DFT results

DD-RSH-CAM gives K_Ge in tetragonal Ge1 Si3 (P4̄m2, no. 115) (alloy with an ordered atomic arrangement) a d_min(K–Si), q = +1 of 2.94 angstrom, a displacement of K from the lattice site in charge state +1 of 1.19 angstrom, a d_min(K–Si), q = 0 of 2.93 angstrom, a displacement of K from the lattice site in charge state 0 of 1.11 angstrom, a d_min(K–Si), q = -1 of 3.04 angstrom and a displacement of K from the lattice site in charge state -1 of 1.11 angstrom.